Hg2Cd2O3Se (space group P4/mmm) was studied in MACE-MPA-0 (machine-learned potential), where its lowest optical phonon frequency at Γ (imaginary shown as negative) equals -132.0 1/cm. NbTaSi2 (space group Pmmm) was studied in PET-OMat-S (machine-learned potential), where its lowest optical phonon frequency at Γ (imaginary shown as negative) equals -98.47 1/cm. Within DFT (PBEsol), cubic potassium antimonide is found to have a lowest optical phonon frequency at Γ (imaginary shown as negative) of 61.96 1/cm. Within MACE-MPA-0 (machine-learned potential), manganese selenide (space group P63/mmc) (biaxially strained by +1.5% in the (10-10) plane) is found to have a lowest optical phonon frequency at Γ (imaginary shown as negative) of 102.9 1/cm. Ga4P2AsSb (space group P-42m) was studied in GFN1-xTB (tight binding), where its lowest optical phonon frequency at Γ (imaginary shown as negative) equals 59.05 1/cm. Within DFT-LDA, mercury zinc selenide (HgZnSe2) (space group P3m1) (at the lattice parameters of HgZnS2) is found to have a lowest optical phonon frequency at Γ (imaginary shown as negative) of -27.35 1/cm. Within PET-OMAD-S (machine-learned potential), scandium indium nitride (Sc2InN3) (space group Immm) (biaxially strained by +2.4% in the (001) plane) is found to have a lowest optical phonon frequency at Γ (imaginary shown as negative) of 136.9 1/cm. Within DFT (PBE), CdHgPCl (space group Pmm2) (+2.4% equibiaxial strain in (010), other strain components zero) is found to have a lowest optical phonon frequency at Γ (imaginary shown as negative) of 50.32 1/cm.